Computed values

Calculations on a surface Hf atom (bonded to 7 O; 1.5 Å below the adsorbate-free surface's top heavy atom) beside the adsorbed product of the step O-H* + SiMe3(NMe2) → O-SiMe3* + HNMe2 on hydroxylated (-111) face of monoclinic-phase HfO2 bearing 2.3 terminal and 2.3 bridging OH groups per square nanometer (areal coverage of 0.76 per square nanometer) with PBEsol ΔSCF on r2SCAN+rVV10 geometries (remark: its lab check passed, but had no case like this; the product may have lower forms; less sure for a transition metal in a compound) yield an EB(Hf 4f7/2) − EB(substrate Hf 4f7/2) of 0.30 eV.

Calculations on a Hf atom (in C6H15HfO3; bonded to 3 O, and to 2 O of the surface) of the adsorbed product of the step O-Hf(OiPr)3* + H2O → O-Hf(OH)(OiPr)2* + iPrOH (earlier: Hf(OiPr)4 monomer binds at O-H and loses OiPr as iPrOH) on α-cristobalite SiO2(101) surface with 4.9 single silanol groups per nm² (areal coverage of 0.61 per square nanometer) with PBEsol ΔSCF on r2SCAN+rVV10 geometries (remark: not checked against measurements; the product may have lower forms; less sure for a transition metal in a compound) yield a core-level Hf 4f7/2 binding-energy shift (relative to Hf bonded to 4 O in gaseous Hf(OiPr)4) of 0.99 eV.